At the hybrid DFT (HSE06) level, an As-for-Ga substitution (AsGa) in zinc-blende gallium(III) phosphide (charge -1, spin 1/2, about C3v symmetry, nucleus: P with 4 Ga at 2.36 Å, 5.91 Å from the atom with the most spin, mean of 6 alike) (remark: the isotropic part lacks core polarization) shows an eigenvalue of A(³¹P) closest to zero of 20.0 MHz, a middle principal phosphorus-31 HFC value by magnitude of 20.8 MHz and a ³¹P principal hyperfine coupling constant (largest in magnitude) of 24.6 MHz.